DFT results

r2SCAN+D3(BJ) gives VSeS [#6] (opposite spins on successive (001) layers) a density of states within about 0.4 eV of the Fermi level of 0.401 states/eV per atom, a spin polarisation near the Fermi level of -47.16 % and a largest spin moment on one atom of 1.032 μB.

HSE06 hybrid DFT gives Bi2SnGeSb2Te8 [Pm] a theoretical smallest direct gap of 0.743 eV.

BEEF-vdW gives Mg$_2$SnHg$_2$S$_5$ [#160] (pressurized to 4 GPa) a volume of 20.1 Å³/atom.

PET-MAD-S 1.6 (machine-learned potential) predicts that AuZn$_5$ [#65] has a volume of 14.7 Å³/atom.

r2SCAN meta-GGA predicts that TiRuAl$_2$ [#216] has a volume of 14.3 Å³/atom.

GGA-PBEsol predicts that Cd$_2$Sn$_2$S$_3$Te [#8] has a theoretical band gap of 0.00 eV.

HISS predicts that TaW$_3$Cu$_2$ [#65] (ε_[010] = -3%, uniaxial) has a volume of 14.8 Å³/atom.

r2SCAN+rVV10 predicts that RuSn$_4$ [#152] has a formation energy of -0.11 eV/atom.